Within r2SCAN, monoclinic Ta4Co6RhCu (space group Cm, no. 8) (at 4.5 gigapascals) is found to have a net moment of 0.69 μB/atom. Within PBE, Ba3Ti2SnO9 (space group P4/mmm) (+1.6% biaxial strain in the (100) plane) (remark: doubtful) is found to have a hole mass (harmonic mean over directions) of 1.304 m_e. orthorhombic RuV4TaO12 (space group Cmmm, no. 65) was studied in r2SCAN (remark: doubtful), where its calculated band gap equals 0.00 eV. Within SevenNet-0 (machine-learned potential), Ti3MoCo2 (space group Fmm2) (+2% uniaxial strain along [100]) is found to have an energy relative to the unstrained cell of 1.631 meV/atom and a uniaxial stress, positive in tension of 1.830 GPa. Within LDA, a sheet of arsenic tritelluride (As2Te3) is found to have an ionization energy of 4.90 eV. Within LAK, trigonal Sc2BN3 (space group P3m1, no. 156) is found to have a calculated smallest direct gap of 2.244 eV. HfTi2NbN4 (space group P2/m) (at 8 GPa) was studied in MACE-MPA-0 (machine-learned potential), where its volume equals 10.2 Å³/atom. monoclinic GeSO3 (space group P21/m, no. 11) was studied in HSE06@PBE, where its calculated smallest direct gap equals 4.490 eV.